DFT results

| Crystal | System | Theory | Remark | Result |
|---|---|---|---|---|
| bare Ru(0001) substrate | ordered monolayer of the phosphonic acid C6H7O3P (R-PO(OH)2 → RPO3H* + ½ H2, R = phenyl), 3.97 molecules per square nanometre, with 2 in the computational cell | rev-vdW-DF2 | - | ⟨N_bonds⟩ (molecule–surface) 3 per molecule; average O–Ru bond length (molecule–surface) 2.23 Å |
| bare Cu(100) substrate | ordered monolayer of the phosphonic acid C12H11O3P (R-PO(OH)2 → RPO3H* + ½ H2, R = biphenyl-4-yl), 4.51 molecules per square nanometre, with 2 in the computational cell | rev-vdW-DF2 | - | ⟨N_bonds⟩ (molecule–surface) 3 per molecule; average O–Cu bond length (molecule–surface) 2.13 Å |
| bare Co(0001) | ordered monolayer of the phosphonic acid C6H7O3P (R-PO(OH)2 → RPO3* + H2, R = phenyl), 3.81 molecules per nm², 2 per cell | rev-vdW-DF2 | - | ⟨N_bonds⟩ (molecule–surface) 4 per molecule; average O–Co bond length (molecule–surface) 2.03 Å |
| pristine anatase TiO2(101) | ordered monolayer of the carboxylic acid C3H6O2 (R-COOH → RCOO* + H*, R = ethyl, H* on a surface anion), 3.45 molecules per square nanometre, with 2 in the computational cell | rev-vdW-DF2 | - | ⟨N_bonds⟩ (molecule–surface) 1.5 per molecule; average O–Ti bond length (molecule–surface) 2.03 Å |
| bare Cu2O(111) | ordered monolayer of the sulfonic acid C6H6O3S (R-SO3H → RSO3* + H*, R = phenyl, H* on a surface anion), 4.84 molecules per nm², 3 per cell | rev-vdW-DF2 | a non-stoichiometric surface may be more stable; not every molecule is bonded to the surface; protons moved, so the layer isn't quite the equation's product; includes a rearrangement of the surface | ⟨N_bonds⟩ (molecule–surface) 0.67 per molecule; average O–Cu bond length (molecule–surface) 1.89 Å |
| bare W(110) | ordered monolayer of the alkyne C8H6 (R-C≡CH → RCC* + ½ H2, R = phenyl), 4.04 molecules per nm², 2 per cell | rev-vdW-DF2 | - | ⟨N_bonds⟩ (molecule–surface) 6 per molecule; average C–W bond length (molecule–surface) 2.23 Å |
| Si(111):H (1 H per topmost Si) | ordered monolayer of the alkene C14H12 (Si-H* + R-CH=CH2 → Si-CH2CH2R*, R = biphenyl-4-yl), 3.13 molecules per square nanometre, with 2 in the computational cell | rev-vdW-DF2 | - | ⟨N_bonds⟩ (molecule–surface) 1 per molecule; average C–Si bond length (molecule–surface) 1.91 Å |
| clean monoclinic WO3(001) | ordered monolayer of the thiol C12H10S (R-SH → RS* + H*, R = biphenyl-4-yl, H* on a surface anion), 1.84 molecules per square nanometre, with 1 in the computational cell | rev-vdW-DF2 | protons moved, so the layer isn't quite the equation's product | ⟨N_bonds⟩ (molecule–surface) 1 per molecule; S_ads–W_surf bond distance 2.92 Å |
| clean monoclinic HfO2(-111) | ordered monolayer of the carboxylic acid C3H6O2 (R-COOH → RCOO* + H*, R = ethyl, H* on a surface anion), 2.29 molecules per square nanometre, with 1 in the computational cell | rev-vdW-DF2 | - | ⟨N_bonds⟩ (molecule–surface) 2 per molecule; average O–Hf bond length (molecule–surface) 2.19 Å |
| low-cristobalite SiO2(101) with single (non-geminal) silanols at an areal density of 4.9 nm⁻² | ordered monolayer of the silanetriol C7H10O3Si (O-H* + R-Si(OH)3 → O-Si(OH)2R* + H2O, R = benzyl), 2.45 molecules per square nanometre, with 1 in the computational cell | rev-vdW-DF2 | the silanes aren't cross-linked | ⟨N_bonds⟩ (molecule–surface) 1 per molecule; Si_ads–O_surf bond distance 1.63 Å |
| bare Ni(111) substrate | ordered monolayer of the thiol C2H6S (R-SH → RS* + ½ H2, R = ethyl), 3.85 molecules per square nanometre, with 1 in the computational cell | rev-vdW-DF2 | - | ⟨N_bonds⟩ (molecule–surface) 3 per molecule; average S–Ni bond length (molecule–surface) 2.19 Å |
| bare Mo(110) substrate | ordered monolayer of the thiol C2H6S (R-SH → RS* + ½ H2, R = ethyl), 3.58 molecules per square nanometre, with 1 in the computational cell | rev-vdW-DF2 | - | ⟨N_bonds⟩ (molecule–surface) 3 per molecule; average S–Mo bond length (molecule–surface) 2.45 Å |
| (0001) face of beta-Si3N4 covered with 6.0 OH and 6.0 NH per nm² | ordered monolayer of the aminosilane C10H17NSi (O-H* + R-SiMe2(NMe2) → O-SiMe2R* + HNMe2, R = phenyl), 2 molecules per square nanometre, with 1 in the computational cell | rev-vdW-DF2 | - | ⟨N_bonds⟩ (molecule–surface) 1 per molecule; Si_ads–O_surf bond distance 1.68 Å |
| hydroxylated α-Al2O3(0001) surface with 15.3 bridging OH groups per nm² | ordered monolayer of the silanetriol C6H8O3Si (O-H* + R-Si(OH)3 → O-Si(OH)2R* + H2O, R = phenyl), 5.11 molecules per square nanometre, with 2 in the computational cell | rev-vdW-DF2 | the silanes aren't cross-linked | ⟨N_bonds⟩ (molecule–surface) 1 per molecule; average Si–O bond length (molecule–surface) 1.65 Å |
| clean monoclinic ZrO2(-111) | ordered monolayer of the phosphonic acid C2H7O3P (R-PO(OH)2 → RPO3H* + H*, R = ethyl, H* on a surface anion), 4.51 molecules per square nanometre, with 2 in the computational cell | rev-vdW-DF2 | a proton has passed between the heads, so the equation gives their average form | ⟨N_bonds⟩ (molecule–surface) 1.5 per molecule; average O–Zr bond length (molecule–surface) 2.18 Å |
| adsorbate-free TiN(100) | ordered monolayer of the thiol C12H10S (R-SH → RS* + ½ H2, R = biphenyl-4-yl), 3.74 molecules per square nanometre, with 1 in the computational cell | rev-vdW-DF2 | - | ⟨N_bonds⟩ (molecule–surface) 2 per molecule; average S–Ti bond length (molecule–surface) 2.64 Å |